{"compound": "NbFe2Te3", "space_group": "P21/m", "system": "sheet, 1 layer", "method": "rVV10", "formation energy per atom [eV atom⁻¹]": -0.1}
{"compound": "tetragonal CuBO₂", "space_group": "I4̄2d", "system": "Al-on-B substitution, 1 in 10", "method": "DD-RSH-CAM", "calculated max. energy gap near E_F [eV]": 4.763, "calculated energy of the lowest unoccupied state relative to the highest occupied state [eV]": 4.763}